Crystal & Symmetry & System & Theory & Remark & Result \\
\hline
Mo & Im$\bar{3}$m & Cl$_{\mathrm{Mo}}$ & DFT-PBEsol & not checked against measurements & site energy of Cl relative to its most favourable site, E$_f$ − E$_f$,min 0.00 eV \\
gas-phase reaction SnH2F2 → SnHF2 + H & - & - & ωB97M(2)//PBE0-D3(BJ) & - & bond dissociation enthalpy (BDE) at 298 K 307.4 kJ mol⁻¹ \\
InGaZnO$_4$ & P2/m & Al$_{\mathrm{Ga}}$-F$_{\mathrm{i}}$ associate, with its cations ordered, in its lowest form at each charge & DD-r2SCAN & the supercell may bias an open shell's anisotropy; not checked against measurements & lowest eigenvalue of the elastic dipole tensor in charge state 0 (positive for lattice expansion) 3.2 eV; P$_2$ (q = 0), elastic dipole tensor eigenvalue with P$_1$ ≤ P$_2$ ≤ P$_3$ (positive for expansion) 11.2 eV; maximum eigenvalue of the elastic dipole tensor P$_{ij}$ for q = 0 (positive = expansive) 13.9 eV \\
gaseous Mo(cod) & - & name: (1,5-cyclooctadiene)molybdenum & B2GP-PLYP-D3(BJ)//ωB97X-D3(BJ) & not checked against measurements; a ground state's spin is unsure & adiabatic ionisation energy 6.25 eV; electron affinity (adiabatic) 0.47 eV; E(neutral) − E(anion) at the anion's equilibrium geometry 0.45 eV \\
bare Cu(111) slab & - & Cl atom (bonded to Hf, and to Cu of the surface) of intact adsorbed HfCp2Cl2, coverage 1.14 per nm² & r2SCAN ΔSCF on r2SCAN+rVV10 geometries & not checked against measurements & core-level Cl 2p3/2 binding-energy shift (relative to Cl bonded to Hf in gaseous HfCp2Cl2, after adding the adsorbate-free surface's work function) -0.43 eV; initial-state part of the Cl 2p3/2 shift (relative to Cl bonded to Hf in gaseous HfCp2Cl2, after adding the adsorbate-free surface's work function) 1.62 eV; final-state (screening) part of the Cl 2p3/2 shift (relative to Cl bonded to Hf in gaseous HfCp2Cl2, after adding the adsorbate-free surface's work function) -2.05 eV \\
porous carbon-doped oxide (SiCOH) with a methyl-to-silicon ratio of 2:3 (Si$_{27}$C$_{18}$O$_{45}$H$_{54}$ supercell) & - & one Xe atom, at one cell's bottleneck, centred 2.54 Å from the nearest atom of the undisturbed glass, closest contact Xe to H 2.84 Å & transition-state theory on r2SCAN+rVV10 & not checked against measurements; the glass is a bond-switching model; uncertain by an order of magnitude or more; a real film may be far more permeable & decadic logarithm of the gas permeability coefficient in mol·m⁻¹·s⁻¹·Pa⁻¹ for that cell at infinite dilution and 25 °C -12.8; decadic logarithm of the gas permeability coefficient in mol·m⁻¹·s⁻¹·Pa⁻¹ for that cell at infinite dilution and 200 °C -13.1; decadic logarithm of the gas permeability coefficient in mol·m⁻¹·s⁻¹·Pa⁻¹ for that cell at infinite dilution and 400 °C -13.2 \\
organosilicate glass (SiCOH) with CH3/Si = 1 (Si$_{22}$C$_{22}$O$_{33}$H$_{66}$ model) & - & one HF molecule, at one cell's lowest site, centred 2.32 Å from the nearest atom of the undisturbed glass, closest contacts H to O 1.62 Å and F to H 2.47 Å & r2SCAN+rVV10 & not checked against measurements; the glass is a bond-switching model & binding energy of the dissolved species in the host (free gas as zero, negative if bound) -0.57 eV; ZPE correction to the solution energy 0.07 eV \\
surface-bound HCOO on the (0001) facet of ruthenium & - & 1.02 nm² cell & rev-vdW-DF2 & - & work function for an areal density of 9.8 adsorbates per nm² 6.33 eV; q$_{Bader}$ per adsorbate (average, 9.8 nm⁻²) -0.49 e \\
(Ca, Ta)-codoped AlN in the rocksalt structure (4.17% and 2.08% of cation sites, respectively) & - & stress-free, one quasi-random Al45Ca2TaN48 cell & HSE06 on r2SCAN+rVV10 geometries & not checked against measurements & VBO vs. wurtzite phase, anion-site alignment 0.46 eV; CBM relative to wurtzite CBM (aligned at the anions) -0.23 eV \\
gaseous ZrCl(NH2) & - & name: amidochlorozirconium & r2SCAN-D4//ωB97X-D3(BJ) & not checked against measurements; a ground state's spin is unsure & vertical IP 6.85 eV; adiabatic ionisation energy 6.53 eV; vertical electron affinity 0.68 eV; electron affinity (adiabatic) 0.71 eV \\
transition structure for Mo(OH)F$_4$I formation by gas-phase addition of HI to MoOF$_4$ & - & singlet path & ωB97X-D3(BJ) & - & breaking H–I bond length 1.84 Å; Mayer bond order of the breaking H–I bond 0.57; length of the forming Mo–I bond 2.92 Å; BO_Mayer(Mo–I) of the forming bond 0.76; length of the forming H–O bond 1.28 Å; BO_Mayer(H–O) of the forming bond 0.34 \\
gas-phase reaction B(NEt2)3 + H2O → B(NEt2)2(OH) + HNEt2 & - & - & transition-state theory on ωB97M-V//PBE0-D3(BJ) & not checked against measurements; the barrier from the reactants' complex may be much higher & base-10 logarithm of the per-molecule reaction rate in s⁻¹ at 200 °C and p(co-reactant) = 100 Pa -8.8; base-10 logarithm of the per-molecule reaction rate in s⁻¹ at 300 °C and p(co-reactant) = 100 Pa -6.7; base-10 logarithm of the per-molecule reaction rate in s⁻¹ at 400 °C and p(co-reactant) = 100 Pa -5.2 \\
amorphous HfO2 with 6.7 OH per nm² & - & butylamine adsorbed, 1.19 nm² cell & r2SCAN+rVV10 & not checked against measurements; one patch of a glass that a learned potential made & non-dissociative adsorption energy (negative if bound) -1.50 eV \\
polar orthorhombic (Pca21) Hf0.5Zr0.5O2 with Al on 6.25% of the cation sites, Si on 3.12% of the cation sites and compensating vacancies on 1.56% of the O sites & - & stress-free, one quasi-random Zr15Hf14Al2SiO63 cell & DFT-r2SCAN & not checked against measurements; the polar phase is strongly distorted & lattice parameter a 5.272 Å; b lattice parameter 5.001 Å; c-axis length 5.055 Å \\
bcc Fe & Im-3m & Li on Fe's site & RPBE & this method missed its lab check & relaxation volume 1.4 Å^3; biaxial strain coefficient of the formation energy, (110) plane, tensile strain positive -17 meV/%; formation energy change per unit tensile strain under [100] uniaxial stress -4 meV/% \\
SiO$_2$/Si$_{0.5}$Ge$_{0.5}$(001) strained to Si & - & Si dangling bond (backed by two Si and one Ge, a model of the Pb1 centre) near the interface, 1.0 Å into the Si0.5Ge0.5 from interface 1, total charge +1, reaction: Si-H → bare Si + H in a nearby bond & HISS & one path at one site in one model; the same calculation in HSE06 missed its lab check & energy of the transition state relative to the neutral passivated site alone and a hole at the valence edge of Si0.5Ge0.5 2.79 eV; energy of the final state relative to the neutral passivated site alone and a hole at the valence edge of Si0.5Ge0.5 2.05 eV \\